formula  space group  case  method  volume [Å³ per atom]
SiAsH  #156  -  r2SCAN+D3(BJ)  19
V$_{3}$Zr$_{3}$N$_{4}$  #155  -  HSE  12
InScN$_{2}$  #59  -3% uniaxial deformation along [001]  PET-OMAD-S (machine-learned potential)  12
PtRh$_{2}$LaB  #123  -  r2SCAN-L  16
Cu$_{2}$PtMn  #139  +3% uniaxial deformation along [110]  r²SCAN  13
Al$_{3}$IrPtRh  #99  -  DFT-LDA  13
K3RbAg2Bi2  Pm  -  GGA-PBEsol  36
Ga2SbTe4  I4/m  -  DFT-LDA  29
MgV$_{5}$  #65  -  HSE  14
Al$_{3}$CuPd$_{2}$  #164  -  GGA-PBEsol  14
Re$_{2}$As$_{3}$P$_{5}$  #1  -  HSE  17
Sr6SiGeO2  Imm2  at 1 GPa  r²SCAN  25